Simulation summary

When Te4Sb3AsSe2 (Cm) is calculated with PET-OMat-S+D3(BJ) (machine-learned potential), the VRH shear modulus G is 17.74 GPa, the Young's modulus (Voigt–Reuss–Hill average) is 45.13 GPa and the ν (Hill average) is 0.272.
We ran r²SCAN0 on ordered In0.5Al0.5Sb (P3m1) (under biaxial strain of -1.5% in the (0001) plane) and found that its computed direct band gap is 1.986 eV.
When HfSn2GeO8 (Cmmm) is calculated with LDA, the harmonic mean of the directional hole effective masses is 1.601 m_e.
When Cu4Al3GaGe4 (I4mm) is calculated with PBEsol, the lowest zone-center optical phonon frequency (negative if imaginary) is 51.56 cm^-1.